Calculated properties

At the r²SCAN+rVV10 level, V₅Te₆ [C2/m] (remark: the magnetic order is undecided) shows a net magnetization of 0.00 μ_B/atom. At the DFT (r2SCAN) level, Be₃MgTeSe₃ [Pmn2₁] shows a shear modulus of 34 GPa and a tensile modulus of 88 GPa. According to hybrid DFT (HSE06), Al₁₆Gd₁₂La₄O₄₇ [Pm] has a computed band-gap energy (incl. SOC) of 2.74 eV. At the r²SCANh level, Ba₄Zr₃O₁₂Te [R3m] shows an atomic volume of 15.2 Å³ per atom. According to DFT (r2SCAN), the (110) surface of MgTaZn6 [Fm-3m] has a workfunction of 4.31 eV. At the DFT (r2SCAN) level, 1T-vanadium(IV) selenide [P3̄m1] (remark: the magnetic order is undecided) shows a largest local moment of 1.25 Bohr magnetons, a spontaneous magnetization of 0.19 T, a magnitude of the spin polarization at the Fermi level of 82 % and an energy by which FM order is favored over the best competing order of 2 meV per magnetic atom. At the DFT (r2SCAN) level, InTa₃₆Si₁₇C₁₈ [P6̄m2] shows a shear modulus of 118 GPa and a tensile modulus of 303 GPa. At the HSEsol level, CdAg₁₂Ca₅Te₁₂ [P3̄1m] shows a computed band-gap energy (incl. SOC) of 0.70 eV, a mass density of 6.60 g/cm³ and an energy relative to the most stable decomposition products of 17 meV atom⁻¹. According to r²SCAN+rVV10, anatase titanium(IV) oxide [I4₁/amd] has a net magnetization of 0.00 μ_B/atom. According to r²SCAN+rVV10, InZnAgTe₃ [Cm] has a computed E_gap of 0.57 eV. According to DFT (r2SCAN), InCsO₂ [I4̄2d] has a compression modulus of 49 GPa. At the r²SCAN+rVV10 level, ordered IrAsTe₀.₃₇₅Se₀.₆₂₅ [R3] shows a shear modulus of 107 GPa and a tensile modulus of 265 GPa.